First-principles data

compound	space group	functional	remark	result
vanadium(IV) oxyfluoride	No. 1	r²SCAN+U	-	hole mass (at 15° from the normal to the ab plane) 9.7 m_e; hole mass (at 14° from b) 37 m_e; hole mass (at 8° from the normal to the bc plane) 41 m_e
Sc3Ga2Al4 intermetallic	No. 12	r2SCAN	-	resistivity times mean free path along worst axis 22.8 ×10⁻¹⁶ Ω m²
Am2ON	R-3m	r2SCAN	-	formation energy -2.10 eV per atom
ScZrZn intermetallic	No. 107	r2SCAN	-	plasma frequency 2.94 eV; rms Fermi velocity 2.30 ×10⁵ m/s; resistivity times mean free path 14.9 ×10⁻¹⁶ Ω m²; lowest plasma frequency 2.00 eV; highest plasma frequency 3.32 eV; resistivity times mean free path along best axis 11.9 ×10⁻¹⁶ Ω m²
Ti8IrSn2	Immm	r2SCAN	-	mean Bader charge (Ti) 0.86 e; mean Bader charge (Ir) -3.06 e; mean Bader charge (Sn) -1.90 e
barium gallium aluminum sulfide BaGaAlS4	No. 125	r²SCAN+rVV10 shifted to the HSE06 gap	-	refractive index at 589 nm (across c) 2.16; refractive index at 589 nm (along c) 2.25
NbPd12Zn3	P4/mmm	r2SCAN	-	states at the Fermi level 0.88 per eV per atom
Sc3O2F5	Pnma	r²SCAN + SOC	-	valence spin splitting 0.00 meV; valence spin splitting coefficient α 0.00 eV Å; conduction spin splitting 0.00 meV; conduction spin splitting coefficient α 0.00 eV Å
Ca2Rh intermetallic	No. 139	r²SCAN+rVV10	-	field gradient Vzz (Ca) -0.06 ×10²¹ V/m²; field gradient's asymmetry (Ca) 0.00; quadrupole coupling size (Ca) 0.062 MHz; highest NQR line (Ca) 0.013 MHz; field gradient Vzz (Rh) 5.37 ×10²¹ V/m²; field gradient's asymmetry (Rh) 0.00
InCd2Au2CuY3	No. 38	r2SCAN	-	mean Bader basin volume (Y) 16.0 Å³; mean Bader basin volume (Cu) 18.0 Å³; mean Bader basin volume (Au) 29.8 Å³; mean Bader basin volume (Cd) 23.5 Å³; mean Bader basin volume (In) 24.8 Å³
Sr3As4S9	No. 33	r2SCAN	-	electrons per atom (filled shells, As 4s) 1.8; band centre from the valence band top (filled shells, As 4s) -10.28 eV; electrons per atom (filled shells, As 4p) 2.7; electrons per atom (filled shells, S 3p) 4.8; band centre from the valence band top (filled shells, S 3p) -2.50 eV
barium platinum ruthenium oxide Ba2Pt3RuO12	No. 166	r2SCAN	-	formation energy -1.25 eV per atom
ScNbPt6 intermetallic	No. 123	r2SCAN	metallic, and in good metals electrons carry most of the heat	bulk over shear modulus 2.13; longitudinal sound speed 4.78 km/s; transverse sound speed 2.57 km/s; mean sound speed 2.87 km/s; Debye temperature 341 K; minimum lattice thermal conductivity 0.88 W/(m K)
CaSiAs2	I-42d	r2SCAN	-	electron density of states mass 1.3 m_e; effective density of conduction states at 300 K 3.6e+19 per cm³; distance to the next conduction band 0.31 eV; hole mass 0.36 m_e; hole density of states mass 0.39 m_e; effective density of valence states at 300 K 6.2e+18 per cm³
C6H13N3O9S2	No. 2	r²SCAN+rVV10	-	electrons per atom (filled shells, N 2p) 4.0; band centre from the valence band top (filled shells, N 2p) -6.55 eV; electrons per atom (filled shells, S 3p) 1.3; band centre from the valence band top (filled shells, S 3p) -5.93 eV
cesium iron fluoride Cs3FeF6	No. 225	r²SCAN+U	-	nearest neighbours (Fe–F) 1.94 Å; nearest neighbours (Cs–F) 2.79 Å
C11H10CrO3	No. 11	r²SCAN+rVV10	-	mean electron effective mass 2.80 electron masses
C4H6N8O8	No. 4	r²SCAN+rVV10	-	electron density of states mass 19 m_e; effective density of conduction states at 300 K 2e+21 per cm³; distance to the next conduction band 0.00 eV; hole mass 7.1 m_e; hole density of states mass 8.4 m_e; effective density of valence states at 300 K 6.1e+20 per cm³
Ag6OF4	No. 9	r²SCAN + SOC	-	valence spin splitting 45 meV; valence spin splitting coefficient α 0.20 eV Å; conduction spin splitting 11 meV; conduction spin splitting coefficient α 0.27 eV Å
Ba3P2S8	P21/c	r²SCAN+rVV10	-	volume 25.6 Å³ per atom
lithium gold gallium selenide LiAuGa2Se4	No. 82	r2SCAN	-	energy above hull 42 meV/atom; cohesive energy 3.32 eV/atom; density 5.74 g/cm³; formation energy with spin-orbit coupling -0.717 eV/atom
V2O5	P-1	r2SCAN	-	electron density of states mass 4.7 m_e; effective density of conduction states at 300 K 2.6e+20 per cm³; distance to the next conduction band 0.13 eV; hole mass 3.9 m_e; hole density of states mass 6.1 m_e; effective density of valence states at 300 K 3.8e+20 per cm³
Li7Co5O12	P-1	r²SCAN+U	-	largest spin moment within a sphere 0.94 μB
CaZn4Sn3 intermetallic	No. 123	r2SCAN	-	quadrupole coupling size (Zn) 5.36 MHz; highest NQR line (Zn) 1.54 MHz
Fe2ZnAl3	P4/mmm	r2SCAN	-	interband ε2 (3 eV) 16; interband ε2 (5 eV) 10
PtC2N2H8Cl2	P-1	r²SCAN+rVV10	-	calculated least direct gap 2.09 eV; calculated band gap with spin-orbit coupling 2.01 eV
Sc3InO	Pm-3m	r2SCAN	-	interband ε2 (3 eV) 10; interband ε2 (5 eV) 7.0
MgVO(AsO4)	P212121	r2SCAN	-	quadrupole coupling size (V) 12.3 MHz; highest NQR line (V) 2.62 MHz; field gradient Vzz (As) 5.46 ×10²¹ V/m²; field gradient's asymmetry (As) 0.78; quadrupole coupling size (As) 41.1 MHz; highest NQR line (As) 22.6 MHz
copper gold telluride CuAuTe2	No. 12	r²SCAN+rVV10	-	volume 23.9 Å³ per atom
SrNiIn intermetallic	No. 12	r2SCAN	-	mean Bader basin volume (Sr) 21.0 Å³; mean Bader basin volume (Ni) 20.6 Å³; mean Bader basin volume (In) 33.1 Å³
Sc2MgIn5 intermetallic	No. 55	r2SCAN	-	width of hyperbolic range 0.00 eV; mean interband ε2 from 800 to 2500 nm 33
SrPtAuGa2 intermetallic	No. 129	r2SCAN	-	formation energy -0.78 eV per atom